Calculated properties

A (010)-oriented surface of In₃AlN₄ (Pmn2₁) (against: water) was studied in HSE06, with the vacuum from r2SCAN, where its ionisation potential at the HSE06 level equals 5.80 eV and its EA (HSE06) equals 4.14 eV. Within HSE06, with the vacuum from r2SCAN+rVV10, a (010)-oriented surface of GeNCl (Pca2₁) is found to have an ionisation potential at the HSE06 level of 8.42 eV and an EA (HSE06) of 3.57 eV.